Calculated properties

formula & symmetry & method & magnetic moment per atom [μB/atom] \\
\hline
Zr$_{3}$MgN$_{4}$ & Pm-3m & DFT-PBEsol & 0.00 \\